amorphous-phase InGaZnO4, O atom (bonded to 1 Ga and 2 Zn; 3.21 Å from the defect) at an O vacancy holding two H (charge +2; as one H on metal and a hydroxyl; the missing O was bonded to 1 In, 1 Ga and 1 Zn; nearest metals Ga at 1.8 Å, In at 2.4 Å, Zn at 2.5 Å, Zn at 3.0 Å and Ga at 3.6 Å); HSE06 on r²SCAN geometries (remark: such values missed their lab check; a learned potential made the glass); ¹⁷O C_Q 4.44 MHz